[ωB97M-V/SMD//B3LYP-D4] Ge-Si bond oxidation in an aqueous medium with H2O2 as the oxidizing agent (SiGe represented by a GeH(GeH3)(SiH3)-SiH3 cluster), alternative path (not the lowest found) via multi-step oxidation, 3 extra explicit waters, 1 M etchant (remark: this method missed its lab check; ωB97M-V's barriers for Ge and SiGe are far above those from measured etch rates): effective activation Gibbs energy at 25 °C (maximum rise above the lowest preceding minimum, reactants included) = 134.2 kJ mol⁻¹
[ωB97M-V/SMD//B3LYP-D4] the aqueous cleavage of the Hf-O bond of Hf(OH)3-OHf(OH)3 (a cluster model of HfO2) by H2PO4⁻, 3 further explicit waters, etchant at 1 mol/L, a path on which the metal first binds the new group (remark: this method missed its lab check; the metal has fewer neighbors than in many solids, so may react far more easily than its film; the metal may hold too few waters; ωB97M-V's barriers on metals are below measured ones; forms with a further bridge, which can be much lower, were left out): effective activation Gibbs energy at 25 °C (maximum rise above the lowest preceding minimum, reactants included) = 43.7 kJ mol⁻¹, log10 of the Eyring rate constant per bond (s⁻¹) at 25 °C and 1 M etchant = 5.1
[LC-ωPBE-D3(BJ)/SMD//B3LYP-D4] aqueous cleavage of the Sn-O bond of Sn(OH)3-OIn(OH)2(H2O) (a cluster model of an oxide of In, Ga, Zn or Sn, such as IGZO or ITO) by H2O2 (keeping its O-O bond), 3 additional explicit H₂O, etchant at 1 mol L⁻¹, path starting with binding of the new group at the metal center (remark: this method missed its lab check; the metal has fewer neighbors than in many solids, so may react far more easily than its film; the metal may hold too few waters; ωB97M-V's barriers on metals are below measured ones; forms with a further bridge, which can be much lower, were left out): effective activation Gibbs energy at 25 °C (maximum rise above the lowest preceding minimum, reactants included) = 50.1 kJ mol⁻¹, log10 of the Eyring rate constant per bond (s⁻¹) at 25 °C and 1 M etchant = 4.0
[PBE0-D3(BJ)/SMD//B3LYP-D4] aqueous cleavage of the Si-O bond of Si(OH)3-OC2H5 (a cluster model of deposited SiO2) by water (helped by H3PO4), plus 3 explicit H2O, etchant conc. 1 M, proceeding associatively (remark: this method missed its lab check): effective activation Gibbs energy at 25 °C (maximum rise above the lowest preceding minimum, reactants included) = 67.3 kJ mol⁻¹, log10 of the Eyring rate constant per bond (s⁻¹) at 25 °C and 1 M etchant = 1.0
[r2SCAN-D4/SMD//B3LYP-D4] the aqueous cleavage of the Si-N bond of SiF3-NHSiH3 (a cluster model of silicon nitride) by HF, 2 further explicit waters, etchant at 1 mol/L, associative path (remark: this method missed its lab check; rough, as its top isn't a saddle; ωB97M-V's Si-N barriers are far below those from measured etch rates): effective activation Gibbs energy at 25 °C (maximum rise above the lowest preceding minimum, reactants included) = 41.5 kJ mol⁻¹, log10 of the Eyring rate constant per bond (s⁻¹) at 25 °C and 1 M etchant = 5.5
[DLPNO-CCSD(T)/CBS//B3LYP-D4 plus ωB97M-V/SMD solvation] aqueous oxidation of the Si-Si bond of SiH(NH2)2-SiH3 (a cluster model of silicon-rich nitride) by HO2⁻, alternative path (not the lowest found) via multi-step oxidation, 3 extra explicit waters, 1 M etchant (remark: this method missed its lab check): effective activation Gibbs energy at 25 °C (maximum rise above the lowest preceding minimum, reactants included) = 40.2 kJ mol⁻¹
[PBE0-D3(BJ)/SMD//B3LYP-D4] hydrolysis of the Zr–O bond in the ZrO2 cluster model Zr(OH)F2-OZr(OH)3 by H2O in aqueous solution, hydrolysis pathway, in pure water, 3 extra water molecules treated explicitly (remark: this method missed its lab check; the metal has fewer neighbors than in many solids, so may react far more easily than its film; the metal may hold too few waters; ωB97M-V's barriers on metals are below measured ones; forms with a further bridge, which can be much lower, were left out): effective activation Gibbs energy at 25 °C (maximum rise above the lowest preceding minimum, reactants included) = 45.7 kJ mol⁻¹, log10 of the per-bond transition state theory rate in s⁻¹ at 25 °C in pure H2O = 4.8
[r2SCAN-D4/SMD//B3LYP-D4] hydrolytic cleavage of the germanium–silicon bond of the SiGe model compound GeH(OH)2-SiH3 facilitated by aqueous H3PO4, direct mechanism with no adduct intermediate, 3 additional explicit waters, etchant concentration 1 mol/L (remark: this method missed its lab check; ωB97M-V's barriers for Ge and SiGe are far above those from measured etch rates): effective activation Gibbs energy at 25 °C (maximum rise above the lowest preceding minimum, reactants included) = 151.4 kJ mol⁻¹, log10 of the Eyring rate constant per bond (s⁻¹) at 25 °C and 1 M etchant = -13.7